With r2SCAN+rVV10, we obtain for amorphous Ge44As8Se24Te24 (remark: a learned potential made the glass; this method failed its lab check; its conductivities tend to be low) a thermal conductivity at 600 K from Allen-Feldman theory of 0.177 W/m-K. Calculations on amorphous In₆Ge₂₃As₂₀S₅₁ (at.%) with r2SCAN+rVV10 (remark: a learned potential made the glass; this method failed its lab check; its conductivities tend to be low) yield a thermal conductivity at 100 K from Allen-Feldman theory of 0.167 W/m-K, a thermal conductivity at 150 K from Allen-Feldman theory of 0.184 W/m-K, a thermal conductivity at 200 K from Allen-Feldman theory of 0.193 W/m-K, a thermal conductivity at 250 K from Allen-Feldman theory of 0.199 W/m-K, a thermal conductivity at 400 K from Allen-Feldman theory of 0.205 W/m-K and a thermal conductivity at 500 K from Allen-Feldman theory of 0.207 W/m-K. Calculations on amorphous Zr₀.₅Hf₀.₃La₀.₂O₁.₅N₀.₂₇ with r2SCAN+rVV10 (remark: a learned potential made the glass; this method failed its lab check; its conductivities tend to be low) yield a thermal conductivity at 100 K from Allen-Feldman theory of 0.415 W/m-K, a thermal conductivity at 150 K from Allen-Feldman theory of 0.575 W/m-K, a thermal conductivity at 200 K from Allen-Feldman theory of 0.691 W/m-K, a thermal conductivity at 250 K from Allen-Feldman theory of 0.772 W/m-K, a thermal conductivity at 400 K from Allen-Feldman theory of 0.898 W/m-K and a thermal conductivity at 500 K from Allen-Feldman theory of 0.935 W/m-K. With r2SCAN+rVV10, we obtain for amorphous Ta34Zr30Y20Sc16 oxide (remark: a learned potential made the glass; this method failed its lab check; its conductivities tend to be low) a thermal conductivity at 100 K from Allen-Feldman theory of 0.419 W/m-K, a thermal conductivity at 150 K from Allen-Feldman theory of 0.587 W/m-K, a thermal conductivity at 200 K from Allen-Feldman theory of 0.709 W/m-K, a thermal conductivity at 250 K from Allen-Feldman theory of 0.797 W/m-K, a thermal conductivity at 400 K from Allen-Feldman theory of 0.937 W/m-K and a thermal conductivity at 500 K from Allen-Feldman theory of 0.980 W/m-K. With r2SCAN+rVV10, we obtain for amorphous (Ta₂O₅)₀.₄₉₅(Al₂O₃)₀.₁₆₂(Nb₂O₅)₀.₁₄₄(HfO₂)₀.₁₉₈ (remark: a learned potential made the glass; this method failed its lab check; its conductivities tend to be low) a thermal conductivity at 600 K from Allen-Feldman theory of 0.828 W/m-K. With r2SCAN+rVV10, we obtain for amorphous Ge₉As₄₇Te₄₄ (at.%) (remark: a learned potential made the glass; this method failed its lab check; its conductivities tend to be low) a thermal conductivity at 100 K from Allen-Feldman theory of 0.125 W/m-K, a thermal conductivity at 150 K from Allen-Feldman theory of 0.131 W/m-K, a thermal conductivity at 200 K from Allen-Feldman theory of 0.133 W/m-K, a thermal conductivity at 250 K from Allen-Feldman theory of 0.134 W/m-K, a thermal conductivity at 400 K from Allen-Feldman theory of 0.135 W/m-K and a thermal conductivity at 500 K from Allen-Feldman theory of 0.136 W/m-K. With r2SCAN+rVV10, we obtain for amorphous (HfO₂)₀.₅₇₉(Al₂O₃)₀.₁₆₄(La₂O₃)₀.₀₉₄(ZrO₂)₀.₁₆₄ (remark: a learned potential made the glass; this method failed its lab check; its conductivities tend to be low) a thermal conductivity at 100 K from Allen-Feldman theory of 0.380 W/m-K, a thermal conductivity at 150 K from Allen-Feldman theory of 0.538 W/m-K, a thermal conductivity at 200 K from Allen-Feldman theory of 0.660 W/m-K, a thermal conductivity at 250 K from Allen-Feldman theory of 0.750 W/m-K, a thermal conductivity at 400 K from Allen-Feldman theory of 0.896 W/m-K and a thermal conductivity at 500 K from Allen-Feldman theory of 0.942 W/m-K. Calculations on amorphous As48In17Se35 with r2SCAN+rVV10 (remark: a learned potential made the glass; this method failed its lab check; its conductivities tend to be low) yield a thermal conductivity at 100 K from Allen-Feldman theory of 0.152 W/m-K, a thermal conductivity at 150 K from Allen-Feldman theory of 0.163 W/m-K, a thermal conductivity at 200 K from Allen-Feldman theory of 0.167 W/m-K, a thermal conductivity at 250 K from Allen-Feldman theory of 0.169 W/m-K, a thermal conductivity at 400 K from Allen-Feldman theory of 0.171 W/m-K and a thermal conductivity at 500 K from Allen-Feldman theory of 0.172 W/m-K. With r2SCAN+rVV10, we obtain for amorphous Ga30Si11Te59 (remark: a learned potential made the glass; this method failed its lab check; its conductivities tend to be low) a thermal conductivity at 600 K from Allen-Feldman theory of 0.143 W/m-K. Calculations on amorphous Ge₃₂As₂₄Te₄₄ (at.%) with r2SCAN+rVV10 (remark: a learned potential made the glass; this method failed its lab check; its conductivities tend to be low) yield a thermal conductivity at 100 K from Allen-Feldman theory of 0.139 W/m-K, a thermal conductivity at 150 K from Allen-Feldman theory of 0.145 W/m-K, a thermal conductivity at 200 K from Allen-Feldman theory of 0.148 W/m-K, a thermal conductivity at 250 K from Allen-Feldman theory of 0.149 W/m-K, a thermal conductivity at 400 K from Allen-Feldman theory of 0.151 W/m-K and a thermal conductivity at 500 K from Allen-Feldman theory of 0.151 W/m-K. With r2SCAN+rVV10, we obtain for amorphous Ti50Bi45Ge5 oxide (remark: a learned potential made the glass; this method failed its lab check; its conductivities tend to be low) a thermal conductivity at 600 K from Allen-Feldman theory of 0.869 W/m-K. With r2SCAN+rVV10, we obtain for amorphous Si₀.₆₂Al₀.₃₈O₁.₅₅N₀.₁₇ (remark: a learned potential made the glass; this method failed its lab check; its conductivities tend to be low) a thermal conductivity at 600 K from Allen-Feldman theory of 1.31 W/m-K.